Computed values

PW6B95-D3(BJ)//ωB97X-D3(BJ) gives the reactant complex of the gas-phase ligand exchange Ta((CH3)3CN)(N(CH3)2)3 + SiH2Cl2 → TaH((CH3)3CN)(N(CH3)2)2 + SiHCl2N(CH3)2 (singlet state) (remark: not checked against measurements) an enthalpy at 298 K with respect to the infinitely separated reactants of -41.6 kJ/mol.
rev-vdW-DF2 gives the band of the antisymmetric deformation of CH3 bonded to Si (18 modes per cell) on CH3-terminated Si(111) (one CH3 per surface Si atom) (in-plane cell area of 1.2 nm²) (remark: not checked against measurements) an infrared band strength per cell for out-of-plane polarisation of 0.0 km/mol.
r2SCAN predicts that Li_i–B_Ge in Ge (at the measured lattice, charge 0, C3v symmetry, atom: the defect's Li, with 1 B and 9 Ge as neighbours) (remark: may depend on the cell's size and k-points) has a maximum eigenvalue of the atom's 3×3 on-site Hessian block (all other atoms frozen) of 3.57 eV/Å², a self-force constant along the middle principal axis with the rest of the lattice frozen of 3.51 eV/Å² and a lowest eigenvalue of the single-atom Hessian (all other atoms frozen) of 3.14 eV/Å².
binary-encounter-Bethe (BEB) theory on G0W0 levels//ωB97X-D3(BJ) gives gaseous AuCl(N2) (name: chloro(dinitrogen)gold) (remark: not checked against measurements) a peak value of the total electron ionisation cross-section Q_ion of 12.8 Å² and an electron energy at the peak of the ionisation cross section of 78 eV.